β-phase Ga2O3 (C2/m) at a doping level of 3.2×10²¹ cm⁻³ (P substituting for 8.33% of the Ga atoms) (ordered array of neutral impurities, 4 nearest-neighbor O, pure host's r2SCAN lattice, local symmetry C_s, spin-orbit coupling neglected) was studied in r2SCAN (remark: not checked against measurements; another form is close in energy, and other methods may prefer it), where its shift of the valence band maximum on doping, referenced to the host atomic cores equals -0.080 eV, its remaining spectral weight at the top of the valence band equals 68 % and its projection of the VBM state onto P equals 0.2 %.